DFT results

Calculations on a (11-20) slab of InGaP2 in P3m1 (6.1 Å film) with HSE06@PBE yield an EA of 4.19 eV.
With PBE+D3(BJ), we obtain for a sheet of Sb2Te3 in R-3m (3 layers) an EA of 4.31 eV.
With DFT (PBE), we obtain for a (11-20) slab of Si2GeSn in P3m1 (8.2 Å film, hydrogen-capped) an EA of 3.38 eV.
Calculations on a (11-20) slab of In2Ga2AlP5 in R3m (7.9 Å film) with DFT-LDA yield an EA of 4.35 eV.
With DFT (r2SCAN), we obtain for a (11-20) slab of TiClF in P63/mmc (6.1 Å film) (remark: doubtful) an EA of 3.94 eV.
With revPBE, we obtain for a (11-20) slab of Ga2AsBi in R3m (4.2 Å film) an EA of 3.22 eV.
Calculations on a (001) slab of YNbO4 in P2/c (7.9 Å film) with DFT (PBE) yield an EA of 3.74 eV.
Calculations on a (11-20) slab of Zn2SSe in P3m1 (3.9 Å film) with DFT (PBE) yield an EA of 3.25 eV.
With DFT-LDA, we obtain for a (001) slab of Si in C2/m (17.3 Å film, hydrogen-capped) an EA of 4.30 eV.
With rev-vdW-DF2, we obtain for a (110) slab of SnGe in F-43m (6.6 Å film, hydrogen-capped) an EA of 4.05 eV.
Calculations on a (100) slab of GaPO4 in I-4 (4.9 Å film) with PBE0@PBE yield an EA of 4.27 eV.
Calculations on a (11-20) slab of In4NP3 in R3m (10.2 Å film) with DFT (PBE) yield an EA of 4.60 eV.